First-principles data

Calculations on the (001) facet of HoSeBr (space group Pmmn) with r2SCAN+rVV10 (remark: 4f levels left out) yield an ionization potential of 6.67 eV.

Calculations on gold indium tin sulfide (AuIn31Sn16S16) (space group P1) with r2SCAN+rVV10 yield a volume of 30.3 Å³ per atom.

With derived from HSE06, and from the study of doping limits (r2SCAN+rVV10, against HSE06's band edges), we obtain for mercury cadmium sulfide (HgCdS2) (space group P3m1) a span between the two doping limits of 1.72 eV.

Calculations on strontium gallium oxide (Sr5Ga6O14) (space group P21/c) with r2SCAN yield an elongation of the equilibrium shape of 1.09, a flatness of the equilibrium shape of 1.056, a share of the equilibrium shape on its main form of face of 25 %, a mean surface energy of the equilibrium shape of 1.04 J/m², a formation energy of a 5 nm particle of -2.441 eV per atom and a sphericity of the equilibrium shape of 0.95.

Calculations on calcium niobium oxide (CaNb2O4) (space group Pmma) with r2SCAN yield a density of 5.51 g/cm³, an energy above competing phases of 57 meV/atom and a cohesive energy of 6.63 eV/atom.

Calculations on Zn2GeON2 (space group P63mc) with r2SCAN yield a bulk modulus of 174 GPa.

Calculations on copper silicide (Cu5Si2) (space group Cmcm) with r2SCAN yield a density of 7.10 g/cm³, an energy above competing phases of 117 meV/atom, a cohesive energy of 4.07 eV/atom and a states at Fermi level of 0.33 per eV per atom.

Calculations on Ba2GeN (space group Pnma) with r2SCAN+rVV10 yield a density of 5.45 g/cm³, an energy above competing phases of 25 meV/atom, a cohesive energy of 4.06 eV/atom and a states at Fermi level of 0.73 per eV per atom.

With DD-RSH-CAM with spin-orbit coupling, we obtain for rubidium lutetium selenide (RbLuSe2) (space group R-3m) a computed excess of the least direct gap over the band gap by DD-RSH-CAM of 0.86 eV.

With r2SCAN, we obtain for DyPt2In intermetallic (space group P63/mmc) a density of 13.81 g/cm³, an energy above competing phases of -25 meV/atom and a states at Fermi level of 0.53 per eV per atom.

With RPBE, we obtain for MgPtIn intermetallic (space group Pnma) (slab: large) an adsorption energy of Cl by RPBE of -1.49 eV, an adsorption energy of OH by RPBE of -1.05 eV and an adsorption energy of Cl less that of OH by RPBE of -0.446 eV.

With an estimate of Ce³⁺'s light (r2SCAN+U ΔSCF and a learned potential's force constants, scaled to measurement), we obtain for calcite (calcium carbonate) an estimated energy of Ce³⁺'s 5d-4f emission of 3.57 eV.

Calculations on copper cadmium aluminum telluride (CuCdAlTe3) (space group I-42d) with the study of doping limits (r2SCAN+rVV10, against HSE06's band edges) yield a p-type doping limit above the valence-band top of 0.19 eV and a n-type doping limit below the conduction-band bottom of 1.026 eV.

Calculations on the (20-1) facet of silver mercury selenide (Ag2HgSe2) (space group C2/m) with r2SCAN+rVV10 yield an ionization potential of 5.57 eV.

With r2SCAN, we obtain for silver magnesium vanadium oxide (AgMg7V8O16) (space group P-1) a largest atomic moment of 2.08 μB, a magnetisation of 0.00 T, a size of the spin polarisation at Fermi level of 0.00 % and a lead of parallel spins over the best other order of -236 meV per magnetic atom.

Calculations on Nb2CH2 (space group P-3m1) with r2SCAN yield a shear modulus of 109 GPa and a Young's modulus of 280 GPa.